1. decomposition of HCOOH* to CHOH* + O* over Ru(0001) in the presence of coadsorbed cyclopentadienyl (Cp) at 1.3 nm⁻², supercell area of 1.59 nm²: harmonic transition-state theory on rev-vdW-DF2 (remark: this method missed its lab check on clean surfaces' barriers; an adsorbed state may be short-lived) log10 of the reverse rate constant in s⁻¹ at 300 °C, per site at unit coverages 1.0
2. Ir(cyclo[CCH2CH2CHCHCH2CH2CH])(a) → Ir(a) + cyclo[CCH2CH2CHCHCH2CH2CH](a) on the Ir(111) facet precovered by N at 3.9 per nm², supercell area of 1.03 nm²: harmonic transition-state theory on rev-vdW-DF2 (remark: this method missed its lab check on clean surfaces' barriers; the layer rearranges into a higher form than its reference, and a lower one may exist; a lower path may have been missed; DFT didn't follow the whole path; the saddle is mainly another motion than the bond's breaking) log10 of the reverse rate constant in s⁻¹ at 300 °C, per site at unit coverages 0.9